When the monoclinic Mg3Pb4Se7 (100) surface (C2/m) (8.3 Å slab) is calculated with HSE06 hybrid DFT, the calculated minimum direct energy gap is 1.404 eV. When the monoclinic CsTlTeSe2 (010) surface (C2/m) (5.4 Å slab) is calculated with PBEsol+D3(BJ), the calculated minimum direct energy gap is 1.251 eV. We ran HISS on the (11-20) surface of Ta2RuNiSi2 (R3m) (10.2 Å film) and found that its calculated minimum direct energy gap is 0.196 eV. We ran PBEsol+D3(BJ) on tetragonal NaBeP (P4/nmm) and found that its calculated minimum direct energy gap is 1.538 eV.